Simulation summary

| crystal | method | remark | result |
|---|---|---|---|
| single silver adatom at an A-type step, with its square microfacet, on Al(111) | transition-state theory on RPBE with r2SCAN+rVV10's prefactor | the same calculation in r2SCAN+rVV10 missed its lab check on barriers | single-path hop rate of a step-attached adatom along the step foot at 25 °C 3.7e+07 s⁻¹; single-path hop rate of a step-attached adatom along the step foot at 100 °C 3.5e+08 s⁻¹; single-path hop rate of a step-attached adatom along the step foot at 250 °C 4.7e+09 s⁻¹; single-path hop rate of a step-attached adatom along the step foot at 400 °C 2e+10 s⁻¹ |
| single zirconium adatom at an A-type step, with its square microfacet, on Pd(111) | transition-state theory on PBEsol | the same calculation in r2SCAN+rVV10 missed its lab check on barriers; the adatom is metastable, as it's lower once it enters or rearranges the surface | single-path hop rate of a step-attached adatom along the step foot at 25 °C 570 s⁻¹; single-path hop rate of a step-attached adatom along the step foot at 100 °C 53000 s⁻¹; single-path hop rate of a step-attached adatom along the step foot at 250 °C 9.3e+06 s⁻¹; single-path hop rate of a step-attached adatom along the step foot at 400 °C 1.6e+08 s⁻¹ |
| a single Mg adatom at an A step (with a square microfacet) of Cu(111) | transition-state theory on PBEsol with r2SCAN+rVV10's prefactor | the same calculation in r2SCAN+rVV10 missed its lab check on barriers | single-path hop rate of a step-attached adatom along the step foot at 25 °C 8.5e+09 s⁻¹; single-path hop rate of a step-attached adatom along the step foot at 100 °C 2.9e+10 s⁻¹; single-path hop rate of a step-attached adatom along the step foot at 250 °C 1.2e+11 s⁻¹ |
| a single Fe adatom at a B step (with a triangular microfacet) of Au(111) | transition-state theory on RPBE with r2SCAN+rVV10's prefactor | the same calculation in r2SCAN+rVV10 missed its lab check on barriers | single-path hop rate of a step-attached adatom along the step foot at 25 °C 8.8e+06 s⁻¹; single-path hop rate of a step-attached adatom along the step foot at 100 °C 1.2e+08 s⁻¹; single-path hop rate of a step-attached adatom along the step foot at 250 °C 2.2e+09 s⁻¹; single-path hop rate of a step-attached adatom along the step foot at 400 °C 1.1e+10 s⁻¹ |
| single palladium adatom at an A-type step, with its square microfacet, on Co(0001) | transition-state theory on RPBE | the same calculation in r2SCAN+rVV10 missed its lab check on barriers | single-path hop rate of a step-attached adatom along the step foot at 25 °C 1.9e+06 s⁻¹; single-path hop rate of a step-attached adatom along the step foot at 100 °C 3.3e+07 s⁻¹; single-path hop rate of a step-attached adatom along the step foot at 250 °C 8.5e+08 s⁻¹; single-path hop rate of a step-attached adatom along the step foot at 400 °C 5.1e+09 s⁻¹ |
| single Sb atom adsorbed at the B step edge (triangular microfacet) of Ti(0001) | transition-state theory on PBEsol | the same calculation in r2SCAN+rVV10 missed its lab check on barriers | single-path hop rate of a step-attached adatom along the step foot at 25 °C 1.2e+09 s⁻¹; single-path hop rate of a step-attached adatom along the step foot at 100 °C 5.6e+09 s⁻¹; single-path hop rate of a step-attached adatom along the step foot at 250 °C 3.2e+10 s⁻¹; single-path hop rate of a step-attached adatom along the step foot at 400 °C 8.3e+10 s⁻¹ |
| a single Co adatom at an A step (with a square microfacet) of Re(0001) | transition-state theory on PBEsol with r2SCAN+rVV10's prefactor | the same calculation in r2SCAN+rVV10 missed its lab check on barriers; functionals disagree on its spin | single-path hop rate of a step-attached adatom along the step foot at 25 °C 1e-05 s⁻¹; single-path hop rate of a step-attached adatom along the step foot at 100 °C 0.038 s⁻¹; single-path hop rate of a step-attached adatom along the step foot at 250 °C 430 s⁻¹; single-path hop rate of a step-attached adatom along the step foot at 400 °C 77000 s⁻¹ |
| single In atom adsorbed at the B step edge (triangular microfacet) of Rh(111) | transition-state theory on PBEsol | the same calculation in r2SCAN+rVV10 missed its lab check on barriers | single-path hop rate of a step-attached adatom along the step foot at 25 °C 1.2e+06 s⁻¹; single-path hop rate of a step-attached adatom along the step foot at 100 °C 2.1e+07 s⁻¹; single-path hop rate of a step-attached adatom along the step foot at 250 °C 5.4e+08 s⁻¹; single-path hop rate of a step-attached adatom along the step foot at 400 °C 3.2e+09 s⁻¹ |